G0W0 from r2SCAN gives LaTh2PS4 (Pna21) (gap: G0W0, wavelength: 589, thickness: 500) a calculated E_g (G0W0, target gap for shifting the spectrum) of 1.50 eV. G0W0 from r2SCAN predicts that Sr₂GeP₄ (I4̄2d, No. 122) (gap: G0W0, wavelength: 808, thickness: 500) has a calculated E_g (G0W0, target gap for shifting the spectrum) of 1.46 eV. G0W0 from r2SCAN gives Li₄ZrTiO₆ (C2, No. 5) (gap: G0W0, wavelength: 589, thickness: 500) a calculated E_g (G0W0, target gap for shifting the spectrum) of 5.23 eV. G0W0 from r2SCAN predicts that LuAlO3 (Pnma) (gap: G0W0, wavelength: 589, thickness: 500) has a calculated E_g (G0W0, target gap for shifting the spectrum) of 8.75 eV.